First-principles data

vanadium monoxide (VO) in No. 59 / r2SCAN+U and HSE06 / ωLO,max 636 cm^-1
Sr4FeMoO8 in C2/m / r2SCAN+U and HSE06 / ωLO,max 795 cm^-1
nickel dioxide (NiO2) in No. 166 / r2SCAN+U and r2SCAN+U+rVV10 / ωLO,max 699 cm^-1
MgCd2S3 in Imm2 / r2SCAN meta-GGA / ωLO,max 376 cm^-1
Cr2Ge4MgO12 in No. 5 / r2SCAN+U and HSE06 / ωLO,max 957 cm^-1
O4PbSiSr in No. 19 / r2SCAN meta-GGA / ωLO,max 971 cm^-1
double perovskite strontium copper tellurate / r2SCAN and HSE06 / ωLO,max 751 cm^-1
Na3WO4Cl in P4/nmm / r2SCAN meta-GGA / ωLO,max 911 cm^-1
AuBr in P42/ncm / r2SCAN and r2SCAN+rVV10 / ωLO,max 239 cm^-1
As4Ba3In2 in No. 15 / r2SCAN and r2SCAN+rVV10 / ωLO,max 219 cm^-1
Cs2F6MnNa in No. 139 / r2SCAN+U and HSE06 / ωLO,max 579 cm^-1
chalcopyrite cadmium silicon arsenide in No. 122 / r2SCAN meta-GGA / ωLO,max 399 cm^-1
defect chalcopyrite HgGa2Te4 in I-4 / r2SCAN and r2SCAN+rVV10 / ωLO,max 225 cm^-1
double perovskite Ca2CoO6Re / PBEsol+U / ωLO,max 706 cm^-1
O18Ru7Sr2 in No. 2 / PBEsol+U / ωLO,max 777 cm^-1
Ge2K2O7Pb2 in No. 147 / r2SCAN meta-GGA / ωLO,max 902 cm^-1
AlMnS4Sc in No. 74 / r2SCAN and PBEsol+U / ωLO,max 460 cm^-1
CaCu2O3 in No. 65 / r2SCAN and HSE06 / ωLO,max 713 cm^-1
AsCdGeP in No. 9 / r2SCAN meta-GGA / ωLO,max 378 cm^-1
layered α-lithium aluminate / r2SCAN meta-GGA / ωLO,max 856 cm^-1
Na3Y(BO3)2 in P21/c / r2SCAN meta-GGA / ωLO,max 1420 cm^-1
BaCa2SbAs in P4mm / r2SCAN and r2SCAN+rVV10 / ωLO,max 286 cm^-1
Hg6O7Si2 in No. 12 / r2SCAN meta-GGA / ωLO,max 1142 cm^-1
quadruple perovskite Cu3Fe4LaO12 / r2SCAN+U and HSE06 / ωLO,max 642 cm^-1